First-principles data

Formula & Symmetry & Case & Method & Remark & Result \\
\hline
Cu & - & film with its surfaces parallel to the (111) planes, around 10 angstroms thick, outermost copper swapped out for palladium & DFT-PBE & - & average nearest-neighbor distance 2.559 Å; distance between the outermost atomic planes 8.680 Å; dNN between a substituted site and the rest of the film 2.675 Å \\
(100)-oriented orthorhombic BiTaTe4 surface & Pmn21 & 7.8 Å thin film & DFT-PBEsol & - & average nearest-neighbor distance 2.707 Å; vertical distance between the film's topmost and bottommost nuclei 7.740 Å; shortest interatomic distance 2.586 Å \\
CoZn & P-6m2 & (11-20) surface, 7.7 Å film & DFT-PBEsol & - & average nearest-neighbor distance 2.375 Å; vertical distance between the film's topmost and bottommost nuclei 6.696 Å; shortest interatomic distance 2.270 Å \\
(101)-oriented tetragonal BaCu2As2 surface & I4/mmm & 11.8 Å thin film & DFT-r2SCAN & - & average nearest-neighbor distance 2.573 Å; vertical distance between the film's topmost and bottommost nuclei 10.64 Å; shortest interatomic distance 2.298 Å \\
(11-20)-oriented trigonal WAlN2 surface & P3m1 & 8.9 Å thin film & DFT-PBEsol & - & average nearest-neighbor distance 1.879 Å; vertical distance between the film's topmost and bottommost nuclei 7.685 Å; shortest interatomic distance 1.818 Å \\
YTaC2 & R-3m & (11-20) surface, 6.5 Å film & DFT (LDA) & - & average nearest-neighbor distance 2.127 Å; vertical distance between the film's topmost and bottommost nuclei 5.108 Å; shortest interatomic distance 2.023 Å \\
La2NiS4 & I4/mmm & (100) surface, 11.7 Å film & DFT-PBE & - & average nearest-neighbor distance 2.542 Å; vertical distance between the film's topmost and bottommost nuclei 10.00 Å; shortest interatomic distance 2.145 Å \\
BeCl2 & P-3m1 & sheet, 1 layer & r2SCAN+D3(BJ) & - & average nearest-neighbor distance 2.254 Å; distance between the outermost atomic planes 2.510 Å; lattice parameter a 3.242 Å \\
NbV2Si6 & C222 & (001) surface, 19.2 Å film & DFT-PBEsol & - & average nearest-neighbor distance 2.484 Å; vertical distance between the film's topmost and bottommost nuclei 17.28 Å; shortest interatomic distance 2.424 Å \\
IrPdGe & P4/nmm & (100) surface, 9.7 Å film & DFT-PBE & - & average nearest-neighbor distance 2.466 Å; vertical distance between the film's topmost and bottommost nuclei 8.018 Å; shortest interatomic distance 2.403 Å \\
(101)-oriented tetragonal SrNi2As2 surface & I4/mmm & 7.7 Å thin film & DFT-PBE & - & average nearest-neighbor distance 2.472 Å; vertical distance between the film's topmost and bottommost nuclei 6.799 Å; shortest interatomic distance 2.302 Å \\
(11-20)-oriented rhombohedral ordered Mg0.5Zn0.5S surface & R3m & 3.9 Å thin film & DFT-PBEsol & - & average nearest-neighbor distance 2.264 Å; vertical distance between the film's topmost and bottommost nuclei 2.380 Å; shortest interatomic distance 2.224 Å \\
(001)-oriented orthorhombic CdSb surface & Pbca & 8.7 Å thin film & DFT-PBE & - & average nearest-neighbor distance 2.833 Å; vertical distance between the film's topmost and bottommost nuclei 6.478 Å; shortest interatomic distance 2.804 Å \\
HfSi & - & film with its surfaces parallel to the (100) planes, around 14 angstroms thick, outermost hafnium swapped out for titanium & DFT-PBE & - & average nearest-neighbor distance 2.558 Å; distance between the outermost atomic planes 11.79 Å; dNN between a substituted site and the rest of the film 2.507 Å \\
alpha-AgF2 & Pbca & sheet, 1 layer & r2SCAN+D3(BJ) & - & average nearest-neighbor distance 2.085 Å; distance between the outermost atomic planes 1.827 Å; lattice parameter a 3.775 Å; lattice parameter b 5.935 Å \\
(100)-oriented orthorhombic In3As2Sb surface & Imm2 & 8.9 Å thin film & DFT-PBE & - & average nearest-neighbor distance 2.697 Å; vertical distance between the film's topmost and bottommost nuclei 7.600 Å; shortest interatomic distance 2.657 Å \\
Hf2ZrSe6 & C2/m & sheet, 2 layers & PBE+D3(BJ) & - & average nearest-neighbor distance 2.668 Å; distance between the outermost atomic planes 9.258 Å; mean interlayer distance 6.081 Å \\
gallite (CuGaS2) & - & (110) slab, 7.6 Å thin film & DFT-PBE & - & average nearest-neighbor distance 2.266 Å; vertical distance between the film's topmost and bottommost nuclei 6.365 Å; shortest interatomic distance 2.218 Å \\
(001)-oriented baddeleyite TiO2 surface & - & 7.4 Å thin film & DFT-PBEsol & - & average nearest-neighbor distance 1.826 Å; vertical distance between the film's topmost and bottommost nuclei 6.789 Å; shortest interatomic distance 1.780 Å \\
PtPd2 & I4/mmm & (001) surface, 11.9 Å film & DFT-PBE & - & average nearest-neighbor distance 2.776 Å; vertical distance between the film's topmost and bottommost nuclei 9.776 Å; shortest interatomic distance 2.771 Å \\
CsLiCrO4 & F-43m & (110) surface, 8.7 Å film & DFT-PBE & doubtful & average nearest-neighbor distance 1.893 Å; vertical distance between the film's topmost and bottommost nuclei 8.308 Å; shortest interatomic distance 1.623 Å \\
(11-20)-oriented rhombohedral CdBe4S3Se2 surface & R3m & 3.6 Å thin film & DFT-r2SCAN & - & average nearest-neighbor distance 2.077 Å; vertical distance between the film's topmost and bottommost nuclei 2.765 Å; shortest interatomic distance 1.998 Å \\
(100)-oriented orthorhombic NiCuAl surface & Imm2 & 9.7 Å thin film & DFT-PBE & - & average nearest-neighbor distance 2.474 Å; vertical distance between the film's topmost and bottommost nuclei 8.259 Å; shortest interatomic distance 2.419 Å \\
(100)-oriented orthorhombic Ni4As3Bi surface & Imm2 & 9.2 Å thin film & DFT-PBEsol & - & average nearest-neighbor distance 2.340 Å; vertical distance between the film's topmost and bottommost nuclei 7.524 Å; shortest interatomic distance 2.227 Å \\
GaBN2 & R3m & (11-20) surface, 5.8 Å film & DFT-PBEsol & - & average nearest-neighbor distance 1.560 Å; vertical distance between the film's topmost and bottommost nuclei 4.872 Å; shortest interatomic distance 1.447 Å \\
(10-10)-oriented trigonal InGa5P3As3 surface & P31m & 18.1 Å thin film & DFT-PBE & - & average nearest-neighbor distance 2.417 Å; vertical distance between the film's topmost and bottommost nuclei 17.04 Å; shortest interatomic distance 2.328 Å \\
CdIn2 & - & (001) film, about 8 Å thick ({111} on the underlying cubic axes), with Sn for the outermost In & DFT-PBEsol & - & average nearest-neighbor distance 3.076 Å; distance between the outermost atomic planes 4.913 Å; dNN between a substituted site and the rest of the film 3.076 Å \\
Tl2PbSnTe4 & - & film with its surfaces parallel to the (100) planes, thickness ≈ 7 Å, indexed as {0001} in the underlying hexagonal cell, Cs substituted for the outermost Tl & DFT-PBEsol & - & average nearest-neighbor distance 3.123 Å; distance between the outermost atomic planes 7.903 Å; dNN between a substituted site and the rest of the film 3.483 Å \\
(001)-oriented rock-salt HfC surface & Fm-3m & 9.3 Å thin film & DFT-PBE & - & average nearest-neighbor distance 2.280 Å; vertical distance between the film's topmost and bottommost nuclei 7.003 Å; shortest interatomic distance 2.237 Å \\
NaNO2 & Imm2 & (010) surface, 8.1 Å film & DFT-r2SCAN & - & average nearest-neighbor distance 1.537 Å; vertical distance between the film's topmost and bottommost nuclei 7.472 Å; shortest interatomic distance 1.243 Å \\
(0001)-oriented rhombohedral LaOF surface & R-3m & 13.4 Å thin film & DFT-r2SCAN & - & average nearest-neighbor distance 2.455 Å; vertical distance between the film's topmost and bottommost nuclei 11.48 Å; shortest interatomic distance 2.404 Å \\
(11-20)-oriented rhombohedral TiCrCN surface & R3m & 4.4 Å thin film & DFT-PBEsol & not the ground state & average nearest-neighbor distance 1.944 Å; vertical distance between the film's topmost and bottommost nuclei 3.127 Å; shortest interatomic distance 1.863 Å \\